Simulation summary

Task: estimate the harmonic transition-state theory on RPBE//rev-vdW-DF2 result for HCOOH* decomposition into HCO* and OH* on the Ir(111) surface carrying 3.1 acac groups per nm² (1.61 nm² cell, acac: acetylacetonate) (remark: the layer has a lower arrangement that the search missed; counts from the reactant's rearranged layer; the top may be too high, as its layer is in a higher form than the reactant's; the search may have missed a lower arrangement of the layer; any barrier to entering the layer is left out).
Answer: log10 of the unblocked reaction probability per gas-surface encounter at 300 °C (no blocking by the layer) -22.9

Q: What does harmonic transition-state theory on rev-vdW-DF2 give for the reaction Ru(PhEt)(chd)* → Ru(PhEt)* + chd* on Ru(10-15) precovered with 1.2 PhEt per nm² (1.69 nm² cell, PhEt: ethylbenzene, chd: 1,3-cyclohexadiene) (remark: this method missed its lab check on clean surfaces' barriers; close to its periodic image, so may depend on the cell's size; may be too fast, as any rise to the separated fragments isn't counted)?
A: The log10 of the unblocked reaction probability per gas-surface encounter at 300 °C (no blocking by the layer) is 0.0.

Q: What does harmonic transition-state theory on rev-vdW-DF2 give for the reaction RuO4* → RuO3* + O* on Al-terminated RuAl(100) precovered with 16.7 H per nm² (1.07 nm² cell) (remark: this method missed its lab check on clean surfaces' barriers; the saddle has no imaginary mode on a rigid slab; the surface itself rearranges; the layer rearranges into a higher form than its reference, and a lower one may exist; may be too fast, as any rise to the separated fragments isn't counted)?
A: The log10 of the unblocked reaction probability per gas-surface encounter at 300 °C (no blocking by the layer) is 0.0.

Q: What does harmonic transition-state theory on RPBE//rev-vdW-DF2 give for the reaction Cu(Me-amd)* → Cu(CH3NC(CH3)NCH2)* + H* on Al-terminated θ-CuAl2(001) precovered with 2.2 Me-amd per nm² (1.83 nm² cell, Me-amd: N,N'-dimethylacetamidinate) (remark: the layer has a lower arrangement that the search missed; the surface itself rearranges; the layer rearranges into a higher form than its reference, and a lower one may exist; any barrier to entering the layer is left out; may be too fast, as any rise to the separated fragments isn't counted)?
A: The log10 of the unblocked reaction probability per gas-surface encounter at 300 °C (no blocking by the layer) is -2.4.

Q: What does harmonic transition-state theory on RPBE//rev-vdW-DF2 give for the dissociation of adsorbed Si3H8 into adsorbed SiH3SiH2SiH2 and H on the F-covered, Si-terminated NbSi2(10-12) surface (16.3 F nm⁻²) (slab cell with a surface area of 1.53 nm²) (remark: the layer has a lower arrangement that the search missed; the barrier may be far too high, as the path may not begin at the reactant's lowest pose; the surface itself rearranges; counts from the reactant's rearranged layer; the top may be too high, as its layer is in a higher form than the reactant's; may include a further rebuilding of the surface)?
A: The log10 of the unblocked reaction probability per gas-surface encounter at 300 °C (no blocking by the layer) is -31.4.

Task: estimate the harmonic transition-state theory on r²SCAN+rVV10//rev-vdW-DF2 result for the reaction Rh(EtCp)(chd)* → Rh(chd)* + (EtCp)* on Rh(111) precovered with 1.3 (EtCp) per nm² (1.57 nm² cell, chd: 1,3-cyclohexadiene) (remark: the same calculation in rev-vdW-DF2 missed its lab check on clean surfaces' barriers; the path may rise further; any barrier to entering the layer is left out; only an estimate, as no saddle converged; the slab's lower magnetic state isn't used; may be too fast, as any rise to the separated fragments isn't counted).
Answer: log10 of the unblocked reaction probability per gas-surface encounter at 300 °C (no blocking by the layer) 0.0

Q: What does harmonic transition-state theory on RPBE//rev-vdW-DF2 give for the reaction Mo((CH3)3CN)2(N(CH3)2)2* → Mo((CH3)3CN)2(N(CH3)2)* + N(CH3)2* on Si-terminated tetragonal MoSi2(112) precovered with 19.4 Mo per nm² (1.65 nm² cell) (remark: no saddle, as the path falls straight to the products; may be too fast, as any rise to the separated fragments isn't counted)?
A: The log10 of the reactive sticking coefficient at 300 °C is 0.0.

Task: estimate the harmonic transition-state theory on rev-vdW-DF2 result for the reaction WOF4* → WOF3* + F* on Si-terminated tetragonal WSi2(112) precovered with 3.2 N(CH3)2 per nm² (1.24 nm² cell) (remark: this method missed its lab check on clean surfaces' barriers; any barrier to entering the layer is left out; DFT didn't follow the whole path; may be too fast, as any rise to the separated fragments isn't counted).
Answer: log10 of the unblocked reaction probability per gas-surface encounter at 300 °C (no blocking by the layer) -2.8

Task: estimate the harmonic transition-state theory on RPBE//rev-vdW-DF2 result for the reaction Mo(CH2CHCH2)Cp(CO)2* → MoCp(CO)2* + CH2CHCH2* on Mo(110) precovered with 11.4 O per nm² (slab cell with a surface area of 1.75 nm²) (remark: the layer has a lower arrangement that the search missed; the layer rearranges into a higher form than its reference, and a lower one may exist; may be too fast, as any rise to the separated fragments isn't counted).
Answer: log10 of the unblocked reaction probability per gas-surface encounter at 300 °C (no blocking by the layer) -29.4

Q: What does harmonic transition-state theory on r²SCAN+rVV10//rev-vdW-DF2 give for the reaction Co(EtCp)2* → Co(cyclo[C(CHCH3)CHCHCHCH])(EtCp)* + H* on Si-terminated CoSi2(111) precovered with 8.1 H per nm² (slab cell with a surface area of 1.49 nm²) (remark: the same calculation in rev-vdW-DF2 missed its lab check on clean surfaces' barriers; the layer has a lower arrangement that the search missed; any barrier to entering the layer is left out; may be too fast, as any rise to the separated fragments isn't counted)?
A: The log10 of the unblocked reaction probability per gas-surface encounter at 300 °C (no blocking by the layer) is -5.3.

Task: estimate the harmonic transition-state theory on RPBE//rev-vdW-DF2 result for the reaction Si3H8* → SiH3SiH2* + SiH3* on Si-terminated PtSi(011) (axes b < a < c) precovered with 6.3 Cl per nm² (slab cell with a surface area of 1.58 nm²).
Answer: log10 of the unblocked reaction probability per gas-surface encounter at 300 °C (no blocking by the layer) -33.2

Q: What does harmonic transition-state theory on optB88-vdW//rev-vdW-DF2 give for the reaction AlI3* → AlI2* + I* on Al/Ni-terminated NiAl(110) precovered with 3.0 (EtCp) per nm² (slab cell with a surface area of 1.64 nm²) (remark: the same calculation in rev-vdW-DF2 missed its lab check on clean surfaces' barriers; the saddle has no imaginary mode on a rigid slab; any barrier to entering the layer is left out; may be too fast, as any rise to the separated fragments isn't counted)?
A: The log10 of the unblocked reaction probability per gas-surface encounter at 300 °C (no blocking by the layer) is -0.7.